LuYO3 (P3m1, #156), under an applied pressure of 10 GPa; HSE06@PBE (remark: doubtful); computed Eg^dir: 6.760 eV
Li4Na2HgPb (P4/mmm, #123), biaxially strained by -0.8% in the (001) plane; BLYP; mean density of states in a window of roughly ±0.2 eV centred on EF: 0.453 states/eV per atom; energy relative to the unstrained structure: 0.358 meV per atom; mean in-plane normal stress in the tension-positive convention: -0.272 GPa
Sn4Ge2Se3Te3 (P2/m); PET-MAD-S 1.6 (machine-learned potential); V/N: 28.2 Å³ per atom
Co2Ni3Cu3 (P4mm, #99), biaxially strained by +1% in the (110) plane; DFT (PBEsol) (remark: doubtful); net magnetization: 0.58 Bohr magnetons per atom